Computed values

PBE+D3(BJ) run on monoclinic SnTiSe₄ in C2/m, monoclinic, 2D form, 2L finished: density of states within about 0.2 eV of the Fermi level = 0.217 states/eV per atom